F at the Σ3 (112)[1-10] symmetric tilt grain boundary in fcc Ir, most stable site, one solute atom per 0.72 nm² by DFT-r2SCAN -> minimum F-Ir distance from the solute 2.10 angstrom, Bader charge of the F solute -0.64 e, volume of the Voronoi polyhedron around the F solute 15.7 Å3